Computed values

According to r²SCAN, zb-ZnO:Na,Sc with Na on 4.17% and Sc on 4.17% of cation sites (unstressed, disorder represented by a single Zn$_{44}$Na$_{2}$Sc$_{2}$O$_{48}$ quasirandom cell) (remark: not checked against measurements) has an energy above the wurtzite phase of 31.3 meV per formula unit.

According to HSE06 on r²SCAN+rVV10 geometries, Pca2₁ ZrO$_{2}$ with Sc on 3.12% and Nb on 3.12% of the cation sites (zero external stress, single Zr$_{30}$ScNbO$_{64}$ SQS cell, lowest-lying free (unconstrained) switching path found, 32-f.u. cell) (remark: not checked against measurements) has a barrier height for polarization switching of 36.0 meV per formula unit.

At the transition-state theory on PBEsol level, a single Ru adatom at an A step (with a square microfacet), with In in every third site of its edge, of Ru(0001) (remark: the same calculation in r2SCAN+rVV10 missed its lab check on barriers; the adatom is metastable, as it's lower once it enters or rearranges the surface; the added element's arrangement is assumed; the prefactor is assumed, and may be tenfold off) shows a per-path rate constant for interlayer exchange down the step at 25 °C of 8100 s⁻¹, a per-path rate constant for interlayer exchange down the step at 100 °C of 430000 s⁻¹, a per-path rate constant for interlayer exchange down the step at 250 °C of 4.1e+07 s⁻¹ and a per-path rate constant for interlayer exchange down the step at 400 °C of 5.1e+08 s⁻¹.

According to r²SCAN+rVV10, the reaction ZrCp(NMe2)3 → C11H22N3Zr* + H* (by C-H scission; ZrCp(NMe2)3 = (cyclopentadienyl)tris(dimethylamido)zirconium) at a full inhibitor layer of aniline (bound by aniline → C6H6N* + ½ H2; 2.0 per nm²) on W(110) (clean surface) (supercell area of 1.48 nm²) (remark: not checked against measurements; its electronic state is in doubt) has a reaction barrier from the adsorbed state of 0.58 eV.

According to HSE06, a Cu$_{\mathrm{Zn}}$ center in zinc-blende ZnTe (remark: spin-orbit coupling matters here, and is left out; may be too deep; less sure for a partly filled d or f shell; this method missed its lab check) has a charge-state transition level (1-/0) referenced to the VBM of 0.27 eV and a charge-state transition level (1-/0) under the CBM of 2.06 eV. In the lab, ZnTe (F-43m) shows a defect level above the valence band of 0.15 eV (for Cu, acceptor, Zn site) and a defect level above the valence band of 0.15 eV (for Cu, acceptor, Cu on Zn site).

According to r²SCAN with semicore states, an O atom (bonded to 1 In, 1 Ga and 1 Zn at 1.81 to 2.18 Å) in melt-quenched amorphous InGaZnO$_{4}$ (quench rate 3 K/ps) (defect-free, melt-quenched sample 2) (remark: such values missed their lab check; a learned potential made the glass; the sign means little, as η is near 1) has an electric quadrupole coupling constant C_Q of the O-17 nucleus of 3.18 MHz.

According to rev-vdW-DF2//r²SCAN+rVV10, SiH2(NEt2)2 adsorbed on Si(100)-(2×1), with one OH and one H on each dimer, and every OH on the same side of the row (coverage 0.42 per nm², intact) (remark: not checked against measurements) has an E$_{slab}$+ads − E$_{slab}$ − E$_{ads}$,free of -0.75 eV.

At the HSE06-D3(BJ)//r²SCAN+rVV10 level, the reaction InCl2* + F* + HCl(g) → InCl3* + HF(g) at a top In atom (originally bonded to 3 O and 3 F) on F-terminated bixbyite In$_{2}$O$_{3}$(111) (3.4 F nm⁻²) (cell area 1.78 nm²) (remark: not checked against measurements; a state may be metastable) shows a ΔE$_{uptake}$ of the ligand of -0.49 eV.